First-principles data

PBEsol (partly with r2SCAN force constants) + T-matrix and Boltzmann transport run on ZnInGaO4 in R3m, no. 160, Fe atom occupying an In lattice site, chemically ordered model, uncharged defects at 1E20/cm³, 5 unpaired e⁻ per defect (remark: the same calculation in r2SCAN missed its lab check; leaves out scattering by the defect's spin or reorientation; the real, disordered material conducts heat much less well) finished: average phonon-defect relaxation rate 1/τ at 1.5 THz, force-constant change only = 0.39 ns⁻¹